First-principles data

1. Sc2AlN3 (Immm): HSE06 volume 10.4 Å³/atom
2. Sr2Au2ZnSi5 (Amm2), -0.5% uniaxial deformation along [100]: GGA-PBEsol volume 19.2 Å³/atom
3. K3La3S3Te2Se (Cm): SevenNet-0 (machine-learned potential) volume 33.3 Å³/atom
4. Ti3NbAl4 (C2/m): HISS volume 16.1 Å³/atom
5. AlNi2In (P63/mmc): r²SCAN volume 14.1 Å³/atom
6. Ca2SF2 (I4/mmm): SevenNet-l3i5+D3(BJ) (machine-learned potential) volume 16.4 Å³/atom
7. Ca3Sc2Os (P4/mmm): r²SCAN volume 28.6 Å³/atom
8. ZrSe2 (R-3m): optB86b-vdW volume 26.0 Å³/atom